Simulation summary

We ran PBEsol on BrI₅Rb₂V (I4mm) and found that its net magnetic moment is 0.11 μB/atom.
When CrI₃ (chromium triiodide) (Pm3̄m) is calculated with optB86b-vdW+U, the net magnetic moment is 1.01 μB/atom. In the lab, CrI3 (hexagonal) shows a saturation moment per atom of 0.775 μB.
When ClF₃V (Pm3̄m) is calculated with LDA (remark: doubtful: the run may have ended in a false, metastable or unconverged electronic or spin state), the net magnetic moment is 0.20 μB/atom.
When Br₃RbV (P6₃/mmc) is calculated with LDA, the net magnetic moment is 0.60 μB/atom.
When Ir₂O₆Sr (P3̄1m) (uniaxial [0001] strain of +2.25%, laterally clamped) is calculated with HSE06, the net magnetic moment is 0.44 μB/atom.
We ran PBEsol on Fe₂Ge₂Yb (I4/mmm) (AFM, alternating (110) planes) and found that its net magnetic moment is 0.00 μB/atom.
We ran MVS on Ba₂CoO₆Os (P4/mmm) (33% unlike-species pairs, P4/mmm ordering) and found that its net magnetic moment is 0.32 μB/atom.
When Cu₂Ni₃ (R3̄m) is calculated with TM, the net magnetic moment is 0.33 μB/atom.
When Mo₂NbSe₄Te₂ (P6̄m2) (uniaxial strain ∥ [112̄0]: +1.6%) is calculated with TM, the net magnetic moment is 0.05 μB/atom.
When FeIO₆Rb (P312) (under 20 GPa) is calculated with PBEsol (remark: doubtful: it relaxed to a cell whose proportions differ from the given one's by over 8%), the net magnetic moment is 0.22 μB/atom.
We ran HSE06 on MnTe₂ (manganese ditelluride) (P3̄m1) and found that its net magnetic moment is 1.05 μB/atom.
When C₁₂H₁₁Cl₃CoN₆ (P1̄) (under 2 GPa) is calculated with HSE06+D3(BJ), the net magnetic moment is 0.09 μB/atom.
We ran PBEsol+SOC on Ca₂CrO₄ (I4/mmm) and found that its net magnetic moment is 0.27 μB/atom.
We ran LDA on Co₂NiSn (P4/mmm) (at the lattice parameters of Co₂NiGa) and found that its net magnetic moment is 0.37 μB/atom.
When Al₅Co₆Ta (Cmmm) is calculated with r2SCAN, the net magnetic moment is 0.23 μB/atom.
When ClEu₂H₃ (P3̄m1) ((0001)-plane biaxial strain: +2.4%) is calculated with r2SCAN, the net magnetic moment is 2.33 μB/atom.